compound & symmetry & system & method & remark & distance from the La atom to its nearest neighbour, S (charge -1) [Å] & displacement of the La atom from the lattice site (charge -1) [Å] \\
\hline
2H-MoS$_2$ & P6$_3$/mmc, hexagonal & lanthanum incorporated on the molybdenum sublattice (LaMo) & r2SCAN+rVV10 & this charge state isn't settled & 2.68 & 0.02 \\